In the lab, unstrained Fe3Al (D03, Fm-3m) shows an ordered moment of 2.14 μB (for Fe, the other Fe site, not Fe1). With hybrid DFT (HSE06), we obtain for D03 triiron aluminide (+1.5% uniaxial strain along [110]) an electronic DOS in a window of about ±0.2 eV centered on the Fermi energy of 0.343 states/eV per atom, a spin polarisation in the vicinity of the Fermi level of -29.89 % and a maximum local spin moment of 2.891 μ_B.

With hybrid DFT (HSE06), we obtain for Cd3Mg2Se4Te (R3m) an effective mass of electrons of 0.15 m0.

Calculations on NaPb3Ta2O9 (P-3m1) with hybrid DFT (HSE06) yield a cell volume per atom of 13.9 Å³ per atom.

With DFT (r2SCAN), we obtain for In<sub>2</sub>Ag<sub>3</sub> (C2/m) a unit cell dimension a of 8.396 Å, a unit-cell edge length b of 5.789 Å, a unit cell dimension c of 4.659 Å, a crystallographic density D<sub>x</sub> of 8.890 g/cm³, a mean nearest-neighbour (NN) spacing of 2.796 Å and a lattice parameter β (conventional cell) of 114.1 degrees.